Within r²SCAN, BaSrPb2O6 (I-42m) (remark: doubtful: the cell and its end members may not have kept one structure) is found to have an energy of mixing ΔE_mix (reference states: BaPbO3 and SrPbO3, both in space group I4/mcm) of 2.174 meV atom⁻¹.